Simulation summary

1. Na2LiUCl6 [R3]: r2SCAN+U separation of the two highest valence bands in the VBM spin channel 0.00 eV
2. C16H17CuNO4S [P-1]: r2SCAN+rVV10 separation of the two highest valence bands in the VBM spin channel 0.03 eV